Calculated properties

Mo [Im-3m, #229], complex of substitutional Ru_Mo with off-centre F_Mo, 108-site supercell, 3.75 Å apart, on lattice sites 4.46 Å apart, sharing 2 host neighbours, F beside 5 Mo / PBEsol on rescaled r2SCAN geometries (remark: the same calculation in r2SCAN missed its lab check on indium's pairs in Cu and Ag; may include binding to the vacancy beside F) / E_bind (> 0 attractive, < 0 repulsive) 0.059 eV
Cu [Fm-3m, #225], pair of substitutional vanadium (replacing copper) and interstitial oxygen atoms, 108-site supercell, 4.09 Å apart, sharing 1 host neighbour, O beside 6 Cu / PBEsol on rescaled r2SCAN geometries (remark: not checked against measurements) / E_bind (> 0 attractive, < 0 repulsive) 0.036 eV